DFT results

gaseous SiCl3(NEt2), name: trichloro(diethylamino)silane
functional: ωB97M-V//ωB97X-D3(BJ)
energy change on structural relaxation of the cation after vertical ionization: -0.51 eV

gaseous Si(OH)2(OMe)2, name: dihydroxydimethoxysilane
functional: ωB97M-V//ωB97X-D3(BJ)
energy change on structural relaxation of the cation after vertical ionization: -0.80 eV

gaseous ZnEt(NH2), name: amido(ethyl)zinc
functional: ωB97M-V//ωB97X-D3(BJ)
energy change on structural relaxation of the cation after vertical ionization: -0.28 eV

gaseous NCO, name: the neutral radical of the isocyanato ligand
functional: ωB97M-V//ωB97X-D3(BJ)
energy change on structural relaxation of the cation after vertical ionization: -0.29 eV
energy of the relaxed anion relative to the anion at the neutral geometry: -0.16 eV

gaseous RhCp2, name: bis(cyclopentadienyl)rhodium
functional: ωB97M-V//ωB97X-D3(BJ)
energy change on structural relaxation of the cation after vertical ionization: -0.33 eV

gaseous GeCl(NH2)2, name: diamidochlorogermanium
functional: ωB97M-V//ωB97X-D3(BJ)
energy change on structural relaxation of the cation after vertical ionization: -1.56 eV
energy of the relaxed anion relative to the anion at the neutral geometry: -0.96 eV

gaseous Rh(MeCp)(C4H6), name: (butadiene)(methylcyclopentadienyl)rhodium
functional: ωB97M-V//ωB97X-D3(BJ)
energy change on structural relaxation of the cation after vertical ionization: -0.53 eV

gaseous Mo(CO)(PF3), name: carbonyl(trifluorophosphine)molybdenum
functional: ωB97M-V//ωB97X-D3(BJ)
remark: a ground state's spin is unsure
energy change on structural relaxation of the cation after vertical ionization: -0.75 eV

gaseous SnF4(PH3), name: tetrafluoro(phosphine)tin
functional: ωB97M-V//ωB97X-D3(BJ)
adiabatic minus vertical energy of the cation (relaxed cation is a loose complex of fragments): -1.98 eV
energy of the optimised anion (weakly bound fragments) relative to the anion at the neutral geometry: -1.44 eV

gaseous NMe2Pr, name: N,N-dimethylpropylamine
functional: ωB97M-V//ωB97X-D3(BJ)
energy change on structural relaxation of the cation after vertical ionization: -0.71 eV

gaseous SiF2ClBr, name: bromochlorodifluorosilane
functional: ωB97M-V//ωB97X-D3(BJ)
energy change on structural relaxation of the cation after vertical ionization: -0.47 eV

gaseous SiMe(OEt)3, name: triethoxy(methyl)silane
functional: ωB97M-V//ωB97X-D3(BJ)
energy change on structural relaxation of the cation after vertical ionization: -0.57 eV

gaseous Nb(NtBu)F2, name: (tert-butylimido)difluoroniobium
functional: ωB97M-V//ωB97X-D3(BJ)
energy change on structural relaxation of the cation after vertical ionization: -0.40 eV
energy of the relaxed anion relative to the anion at the neutral geometry: -0.08 eV

gaseous SiHF, name: fluorosilylene
functional: ωB97M-V//ωB97X-D3(BJ)
energy change on structural relaxation of the cation after vertical ionization: -0.22 eV
energy of the relaxed anion relative to the anion at the neutral geometry: -0.07 eV

gaseous VCl, name: vanadium monochloride
functional: ωB97M-V//ωB97X-D3(BJ)
remark: not a one-electron transition, so may not be a spectrum's first strong band
energy change on structural relaxation of the cation after vertical ionization: -0.09 eV

gaseous SiF3(OSiMe3), name: trifluoro(trimethylsiloxy)silane
functional: ωB97M-V//ωB97X-D3(BJ)
energy change on structural relaxation of the cation after vertical ionization: -1.02 eV

gaseous SiCl3(Me-amd), name: trichloro(N,N'-dimethylacetamidinato)silane
functional: ωB97M-V//ωB97X-D3(BJ)
energy change on structural relaxation of the cation after vertical ionization: -0.37 eV

gaseous Zn(NEt2), name: (diethylamido)zinc
functional: ωB97M-V//ωB97X-D3(BJ)
remark: the ion is at best metastable
energy change on structural relaxation of the cation after vertical ionization: -0.21 eV

gaseous Rh(PF3)2, name: bis(trifluorophosphine)rhodium
functional: ωB97M-V//ωB97X-D3(BJ)
remark: spin-contaminated
energy change on structural relaxation of the cation after vertical ionization: -0.69 eV

gaseous GeMe2(SiH3), name: dimethyl(silyl)germanium
functional: ωB97M-V//ωB97X-D3(BJ)
energy change on structural relaxation of the cation after vertical ionization: -0.83 eV
energy of the relaxed anion relative to the anion at the neutral geometry: -0.74 eV

gaseous Fe(CO)4(CNMe), name: tetracarbonyl(methyl isocyanide)iron
functional: ωB97M-V//ωB97X-D3(BJ)
energy change on structural relaxation of the cation after vertical ionization: -0.86 eV

gaseous Rh(OMe)2, name: dimethoxorhodium
functional: ωB97M-V//ωB97X-D3(BJ)
cation relaxation energy (E<sub>rearranged</sub> − E<sub>neutral</sub> geometry): -1.61 eV
ΔE<sub>relax</sub> of the anion (neutral geometry → rearranged minimum): -0.73 eV

gaseous Ir(PF3)4, name: tetrakis(trifluorophosphine)iridium
functional: ωB97M-V//ωB97X-D3(BJ)
energy change on structural relaxation of the cation after vertical ionization: -1.25 eV
energy of the relaxed anion relative to the anion at the neutral geometry: -1.08 eV

gaseous ZnCl2(py), name: dichloro(pyridine)zinc
functional: ωB97M-V//ωB97X-D3(BJ)
energy change on structural relaxation of the cation after vertical ionization: -0.88 eV
energy of the relaxed anion relative to the anion at the neutral geometry: -0.39 eV